DFT results

When (dimethylamino)trimethylsilane adsorbed on a-SiO$_{2}$ with a Si-CH$_{3}$ coverage of 4.1 nm⁻² (simulation cell cross-section 1.45 nm²) is calculated with r2SCAN+rVV10 (remark: not checked against measurements; one patch of a glass that a learned potential made; the slab may have a lower form), the molecular adsorption energy (negative if bound) is -0.61 eV.